Calculations on monoclinic Li₄ZnCl₆ [#9] with DFT-r2SCAN yield an electrons per atom (filled shells, Zn 3d) of 10, a band centre from the valence band top (filled shells, Zn 3d) of -4.74 eV, an electrons per atom (filled shells, Cl 3p) of 5.7 and a band centre from the valence band top (filled shells, Cl 3p) of -1.24 eV.
Calculations on tetragonal CaPt₂Ge₂ [#129] with DFT-r2SCAN yield an elastic constant (C11) of 160 GPa, an elastic constant (C12) of 72.6 GPa, an elastic constant (C13) of 112 GPa, an elastic constant (C33) of 174 GPa, an elastic constant (C44) of 34.8 GPa and an elastic constant (C66) of 0.1 GPa.